O₁₀SiSnZr₃ (space group R3m); GGA-PBEsol; enthalpy of formation -2.75 eV/atom